Computed values

Q: What does r2SCAN+rVV10 give for a Cl atom (in Cl3Si; bonded to Si, and to Ga of the surface) of reacted SiCl4 (split into Cl3Si (on Ga and N) and Cl (on Ga)) on bare (10-10) face of GaN (adsorbed at a surface density of 1.01 × 10¹⁴ per cm²) (remark: other products may be lower)?
A: The internuclear distance of the chlorine-silicon bond is 2.15 Å, the r(Cl_ads–Ga_surf) is 2.41 Å and the height above the topmost non-hydrogen atom of the adsorbate-free surface is 2.1 Å.

Q: What does r2SCAN+rVV10 give for a Cl atom (bonded to Si, and to Zr of the surface; one of 2 alike) of intact adsorbed SiHCl3 on hydroxylated (-111) surface of monoclinic ZrO2 with 4.5 bridging OH groups per nm² (adsorbed at a surface density of 0.75 × 10¹⁴ per cm²) (remark: at best metastable, as a reacted form is lower; a bond of the surface opens)?
A: The internuclear distance of the chlorine-silicon bond is 2.37 Å, the r(Cl_ads–Zr_surf) is 2.65 Å and the height above the topmost non-hydrogen atom of the adsorbate-free surface is 1.4 Å.